Cd2ZnSe3 (space group No. 44) by derived from AMSET without the carriers' screening of phonons (r2SCAN's bands fitted to HSE06's, with spin-orbit coupling), and from the phonons' Boltzmann equation (r2SCAN+rVV10) => peak figure of merit with holes at 900 K for the lattice scaled from 300 K 0.59
Ca7Sn2Bi2 (space group No. 166), temperature: 300 by derived from AMSET without the carriers' screening of phonons (r2SCAN's bands fitted to HSE06's, with spin-orbit coupling), and from the phonons' Boltzmann equation (r2SCAN) => peak figure of merit with holes at 900 K for the lattice scaled from 300 K 0.47
Zn3TeS2 (space group Cc) by derived from AMSET without the carriers' screening of phonons (r2SCAN's bands fitted to HSE06's, with spin-orbit coupling), and from the phonons' Boltzmann equation (r2SCAN) => peak figure of merit with holes at 900 K for the lattice scaled from 300 K 0.17
Rh3IrS6 (space group No. 2), temperature: 300 by derived from AMSET without the carriers' screening of phonons (r2SCAN's bands fitted to HSE06's, with spin-orbit coupling), and from the phonons' Boltzmann equation (r2SCAN+rVV10) => peak figure of merit with holes at 900 K for the lattice scaled from 300 K 0.49
Cu2BeGeS4 (space group No. 121) by derived from AMSET without the carriers' screening of phonons (r2SCAN's bands fitted to HSE06's, with spin-orbit coupling), and from the phonons' Boltzmann equation (r2SCAN) => peak figure of merit with holes at 900 K for the lattice scaled from 300 K 0.56
YCuTe2 (space group No. 156), temperature: 300 by derived from AMSET without the carriers' screening of phonons (r2SCAN's bands fitted to HSE06's, with spin-orbit coupling), and from the phonons' Boltzmann equation (r2SCAN) => peak figure of merit with holes at 900 K for the lattice scaled from 300 K 0.81
Ba3Al2Bi4 (space group No. 15), temperature: 300 by derived from AMSET without the carriers' screening of phonons (r2SCAN's bands fitted to HSE06's, with spin-orbit coupling), and from the phonons' Boltzmann equation (r2SCAN) => peak figure of merit with holes at 900 K for the lattice scaled from 300 K 0.78
stannite-type Cu2ZnGeS4 by derived from AMSET without the carriers' screening of phonons (r2SCAN's bands fitted to HSE06's, with spin-orbit coupling), and from the phonons' Boltzmann equation (r2SCAN) => peak figure of merit with holes at 900 K for the lattice scaled from 300 K 0.62
Ga2Se5 (space group No. 87), temperature: 300 by derived from AMSET without the carriers' screening of phonons (r2SCAN's bands fitted to HSE06's, with spin-orbit coupling), and from the phonons' Boltzmann equation (r2SCAN) => peak figure of merit with holes at 900 K for the lattice scaled from 300 K 0.95